Computed values

When Bi(BF4)3 (P63/m) is calculated with HSE, the computed minimum direct band gap is 8.16 eV, the computed Eg (with SOC) is 6.33 eV and the computed minimum direct band gap with spin-orbit coupling is 6.49 eV.
We ran r²SCAN on Bi2MgRuO6 (P21/c) and found that its average volume of bismuth atoms by Bader partitioning is 17.2 Å3, its average volume of magnesium atoms by Bader partitioning is 4.7 Å3, its average volume of ruthenium atoms by Bader partitioning is 10.6 Å3 and its average volume of oxygen atoms by Bader partitioning is 12.4 Å3.
When Sc2HfZn2 (Cmcm) is calculated with r²SCAN, the average volume of scandium atoms by Bader partitioning is 13.1 Å3, the average volume of hafnium atoms by Bader partitioning is 22.9 Å3 and the average volume of zinc atoms by Bader partitioning is 23.3 Å3.
We ran r²SCAN on LaSc2Au3 (P4/mmm) and found that its dNN(Sc–Au) is 2.86 Å and its dNN(La–Au) is 3.31 Å.
When LiSrN (Pnma) is calculated with r²SCAN, the energy spacing of the two uppermost valence bands is 0.03 eV.
We ran r²SCAN on LaRuB4 (Pbam) and found that its Ru NQCC (absolute value) is 67.5 MHz and its maximum ruthenium nuclear quadrupole resonance (NQR) frequency is 20.1 MHz.
When Sr5ZrTi4O15 (P4/mmm) is calculated with r²SCAN, the band-gap shift per unit pressure is 13.6 meV/GPa, the computed dE_g/d ln V is -2.47 eV and the inverse volume compressibility is 182 GPa.
We ran r²SCAN on FrCr5Se8 (C2/m) and found that its energy above the convex hull is 0.0 meV/atom, its ρ is 5.84 g/cm3 and its formation energy E_f calculated with spin–orbit coupling (SOC) is -0.952 eV per atom.
We ran r²SCAN on ZrMnAs (I4/mmm) and found that its number of electrons in occupied 4d states per Zr atom is 3.3, its normalized first moment of the occupied Zr 4d projected density of states about EF is -2.65 eV, its number of electrons in occupied 3d states per Mn atom is 5.6, its normalized first moment of the occupied Mn 3d projected density of states about EF is -3.07 eV, its number of electrons in occupied 4s states per As atom is 1.5 and its normalized first moment of the occupied As 4s projected density of states about EF is -12.42 eV.
When Sc2Mg2Hf3 (Cmmm) is calculated with r²SCAN, the mean net atomic charge of Sc from Bader analysis is 1.01 e, the mean net atomic charge of Mg from Bader analysis is -0.35 e and the mean net atomic charge of Hf from Bader analysis is -0.44 e.
We ran r²SCAN on Sc3Mo4 (I4/mmm) and found that its orbital-resolved DOS at EF for Sc 3d (eV⁻¹ per Sc atom) is 0.76 and its orbital-resolved DOS at EF for Mo 4d (eV⁻¹ per Mo atom) is 0.64.
We ran r²SCAN+rVV10 on PbPaBr6 (R-3) and found that its volume per atom is 35.0 Å³ per atom.